First-principles data

Calculations on polar orthorhombic (Pca21) ZrO$_{2}$ with Sr on 6.25% of the cation sites and compensating vacancies on 3.12% of the O sites (at zero stress, single quasirandom Zr$_{30}$Sr$_{2}$O$_{62}$ supercell without domain walls, tensor axes: 1 long axis, 3 along P (P = 0 in fluorite)) with r²SCAN+rVV10 (remark: not checked against measurements) yield a piezoelectric constant e$_{33}$ of -1.59 C/m2, a piezoelectric constant e$_{31}$ of -1.23 C/m2, a piezoelectric constant e$_{32}$ of -2.11 C/m2, a piezoelectric constant e$_{15}$ of -0.29 C/m2 and a piezoelectric constant e$_{24}$ of 0.57 C/m2.
With r²SCAN+rVV10, we obtain for a C atom (bonded to 3 H and C; one of 4 alike) of gaseous bis(acetylacetonato)tin (Sn(acac)2) (one molecule in free space) a length of the C–H bond of 1.09 Å and a C–C bond length of 1.50 Å.
With ωB97M-V//ωB97X-D3(BJ), we obtain for gaseous SiI(NMe2)2 (name: bis(dimethylamido)iodosilicon) an energy change on structural relaxation of the cation after vertical ionization of -1.35 eV and an energy of the optimised anion relative to the vertically formed anion of -1.05 eV.
With LAK on r²SCAN geometries, we obtain for an In atom (bonded to 5 O; 3.00 Å from the defect) at interstitial H (charge -1; as H on metal; nearest metals In at 1.8 Å, In at 2.0 Å, Ga at 2.8 Å, In at 3.0 Å and Ga at 3.7 Å) in a-In-Ga-O (cation ratio In:Ga = 3:1) (remark: such values missed their lab check, which had only other elements; a learned potential made the glass; usually not the lowest form at this charge) a ¹¹⁵In NMR quadrupolar coupling parameter C_Q of 302 MHz.
Calculations on the reaction [CH3O3S]* + HfCp(NMe2)3 → NMe2* + [CH3O3S]Hf(C5H5)(NMe2)2* (HfCp(NMe2)3 = (cyclopentadienyl)tris(dimethylamido)hafnium) at a full inhibitor layer of methanesulfonic acid (bound by MeSO3H → CH3SO3* + ½ H2; 5.7 per nm²) on pristine Ru(0001) (lateral cell area 1.57 nm², under 10 Pa of gas) with transition-state theory on optB88-vdW//r²SCAN+rVV10 (remark: not checked against measurements; from a constrained structure, not a true saddle; its electronic state is in doubt; with estimated vibrations) yield a log10(k/s⁻¹) from the adsorbed state at 250 °C of -51.4.
With HSE06 on r²SCAN geometries, we obtain for an O atom (bonded to 2 In and 2 Zn; 2.44 Å from the defect) at an O vacancy (charge +2; the missing O was bonded to 2 In, 1 Ga and 1 Zn; nearest metals Zn at 2.2 Å, Ga at 2.4 Å, In at 2.4 Å, In at 2.6 Å and Zn at 3.5 Å) in amorphous multicomponent oxide with In, Ga and Zn cations in a mole ratio of 2:1:1 (remark: such values missed their lab check; a learned potential made the glass) a ¹⁷O quadrupolar coupling constant C_Q of 2.37 MHz.
With a collision-limit estimate on ωB97M-V//PBE0-D3(BJ), we obtain for the gas-phase reaction AlH3(py) → AlH3 + pyridine (py: pyridine) (remark: not checked against measurements) an upper bound on log10(k∞/s⁻¹) at 200 °C of 2.8, an upper bound on log10(k∞/s⁻¹) at 300 °C of 5.2 and an upper bound on log10(k∞/s⁻¹) at 400 °C of 6.8.
Calculations on the entrance-channel complex of the gas-phase ZrF$_{4}$ + Zn(C$_{2}$H$_{5}$)$_{2}$ → Zr(C$_{2}$H$_{5}$)F$_{3}$ + Zn(C$_{2}$H$_{5}$)F exchange reaction (multiplicity = 1) with ωB97M-V//ωB97X-D3(BJ) (remark: not checked against measurements) yield a relative enthalpy ΔH at 298 K (isolated reactants taken as zero) of -19.6 kJ mol⁻¹.
Calculations on gaseous C2H6 (name: ethane) with r²SCAN-D4//ωB97X-D3(BJ) yield an adiabatic ionization energy (AIE) of 11.11 eV.
Calculations on an O vacancy holding one H in amorphous In-Ga oxide (In:Ga = 1:5) (charge 0, with H bonded to Ga at 1.61 Å, In at 2.33 Å, and 2.37 Å from the nearest O) with DFT-r2SCAN (remark: a learned potential made the glass) yield a Bader atomic charge of H of -0.45 e.
Calculations on [100](010) slip in orthorhombic TiSi [Pnma, No. 62] (sheared between atomic layers spaced 1.82 Å, unit-cell edges in the order b < c < a) with DFT-r2SCAN yield a magnitude of the slip vector of 6.506 Å.
With RPBE + a Boltzmann size-effect model, we obtain for orthorhombic Nb$_{2}$B$_{3}$ [Cmcm, No. 63] (orientation-averaged, single crystal, diffuse surface scattering (p = 0)) (remark: not checked against measurements; its bulk resistivity comes from a calculation that missed its lab check) a thin-film resistivity at 295 K and 5 nm thickness of 24.0 μΩ·cm, a thin-film resistivity at 295 K and 10 nm thickness of 18.5 μΩ·cm, a thin-film resistivity at 295 K and 20 nm thickness of 15.5 μΩ·cm and a thin-film resistivity at 295 K and 50 nm thickness of 13.8 μΩ·cm.